Simulation summary

GGA-PBEsol predicts that the band of the wag of NH2 bonded to Si (mixed with the Si-N stretch of NH2 bonded to Si; the higher in wavenumber of 2 such; one mode per cell) at the reacting site after the step N-H* + MoO2Cl2 → N-MoO2Cl* + HCl on Si(100)-2×1 saturated with one NH2 and one H per dimer (NH2 groups aligned on one side of the row) (A_cell = 1.2 nm²) (remark: not checked against measurements; the product may have lower forms) has an IR intensity per cell from the dynamic dipole normal to the surface of 16 km/mol.
r2SCAN+rVV10 gives the band of the Si-O stretch of OH bonded to Si (the 2nd highest in wavenumber of 3 such; one mode per cell) at the reacting site after the step O-SiHCl2* + H2O → O-SiHCl(OH)* + HCl (earlier: SiHCl3 binds at O-H and loses Cl as HCl) on amorphous SiO2 slab bearing 4.1 OH per square nanometer of surface (A_cell = 1.5 nm²) (remark: not checked against measurements; one small patch, and a learned potential made the glass; the product may have lower forms) an IR intensity per cell from the dynamic dipole normal to the surface of 42 km/mol.